First-principles data

| Compound | System | Functional | Net spin on the atom (in its Voronoi cell) [electrons] |
|---|---|---|---|
| rutile titania | substitutional Rh impurity at the Ti site, charge 0, spin 1/2, about C2h symmetry, nucleus: Rh with 6 O at 1.95 to 2.00 Å, part of the defect and with the most spin | r2SCAN on HSE06 geometries | 0.594 |